Simulation summary

formula; space group; case; theory; result
tetragonal Ga4V2Sc; I4/mmm; -; PBEsol+DMFT; "largest paramagnetic-state d-shell local moment at long times 0.272 Bohr magnetons; maximum instantaneous local moment of a d shell 1.919 Bohr magnetons"
hexagonal Mn10Ge3Si3; P-62m; neutral Ge on the Si site (GeSi), 32-atom supercell; PBEsol+DMFT; "largest paramagnetic-state d-shell local moment at long times 2.991 Bohr magnetons; maximum instantaneous local moment of a d shell 3.280 Bohr magnetons"
fergusonite YNbO4; C2/c; Br substituting for O (4-fold site), 1 in 16; PBEsol+DMFT; "largest paramagnetic-state d-shell local moment at long times 0.826 Bohr magnetons; maximum instantaneous local moment of a d shell 1.515 Bohr magnetons"
TiAs; P213; -; PBEsol+DMFT; "largest paramagnetic-state d-shell local moment at long times 0.120 Bohr magnetons; maximum instantaneous local moment of a d shell 1.621 Bohr magnetons; quasiparticle mass enhancement 1.164"
CsCl-type RhIn; Pm-3m; Ni substituting for Rh, 25% Ni; PBEsol+DMFT; "largest paramagnetic-state d-shell local moment at long times 0.104 Bohr magnetons; maximum instantaneous local moment of a d shell 1.136 Bohr magnetons"
CuNi; -; (001)-oriented slab, approx. thickness 12 Å, Mn instead of the outermost Cu; PBEsol+DMFT; "largest paramagnetic-state d-shell local moment at long times 3.900 Bohr magnetons; maximum instantaneous local moment of a d shell 3.987 Bohr magnetons"
tetragonal AuPd2Y2; P4/mbm; (100)-oriented surface, film thickness 3.7 Å; PBEsol+DMFT; "largest paramagnetic-state d-shell local moment at long times 0.017 Bohr magnetons; maximum instantaneous local moment of a d shell 0.734 Bohr magnetons; quasiparticle mass enhancement 1.008"
TaMoS3Se; P3m1; -; PBEsol+DMFT; "largest paramagnetic-state d-shell local moment at long times 0.036 Bohr magnetons; maximum instantaneous local moment of a d shell 1.750 Bohr magnetons"
tetragonal Mo2SrSi2C; P4/mmm; -; PBEsol+DMFT; "largest paramagnetic-state d-shell local moment at long times 0.180 Bohr magnetons; maximum instantaneous local moment of a d shell 1.725 Bohr magnetons"
rhombohedral CrCsSe2; R-3m; Sb on the Se site (SbSe), substituted fraction x = 1/14; PBEsol+DMFT; "largest paramagnetic-state d-shell local moment at long times 3.506 Bohr magnetons; maximum instantaneous local moment of a d shell 3.691 Bohr magnetons"
rhombohedral ZnNiCaSr; R3m; neutral Zn on the Ni site (ZnNi), 28-atom supercell; PBEsol+DMFT; "largest paramagnetic-state d-shell local moment at long times 0.036 Bohr magnetons; maximum instantaneous local moment of a d shell 0.837 Bohr magnetons"
LaCoN3; P-1; -; PBEsol+DMFT; "largest paramagnetic-state d-shell local moment at long times 0.173 Bohr magnetons; maximum instantaneous local moment of a d shell 1.376 Bohr magnetons"